Calculations on the reaction 3 MoO2Cl2(g) → Mo(s) + 2 MoOCl3(g) + 2 O2(g) with r2SCAN+rVV10//rev-vdW-DF2 (remark: this method missed its lab check, putting depositions too far uphill) yield a reaction energy from total electronic energies of 9.95 eV, a reaction free energy ΔG(T = 200 °C, p_i = 1 bar for each gas) of 9.00 eV, a reaction free energy ΔG(T = 300 °C, p_i = 1 bar for each gas) of 8.81 eV and a reaction free energy ΔG(T = 400 °C, p_i = 1 bar for each gas) of 8.62 eV. With optB88-vdW//rev-vdW-DF2, we obtain for the reaction Ru(acac)2(CO)2(g) + 2 Al(CH3)3(g) → Ru(s) + 2 Al(acac)(CH3)2(g) + 3/4 Hacac(g) + 1/4 CO2(g) (Hacac: acetylacetone (enol), acac: acetylacetonate) (remark: this method missed its lab check, putting depositions too far uphill) a reaction energy from total electronic energies of -4.42 eV, a reaction free energy ΔG(T = 200 °C, p_i = 1 bar for each gas) of -3.96 eV, a reaction free energy ΔG(T = 300 °C, p_i = 1 bar for each gas) of -3.89 eV and a reaction free energy ΔG(T = 400 °C, p_i = 1 bar for each gas) of -3.81 eV.